Computed values

The (01-11) surface of Fe2Al (space group P-3m1) was studied in DFT-r2SCAN, where its WF equals 4.67 eV.

Within derived from HSE06, and from the study of doping limits (r2SCAN, against HSE06's band edges), enargite-type copper(I) tetrathiophosphate is found to have an energy difference between the n-type and p-type doping limits of 2.32 eV.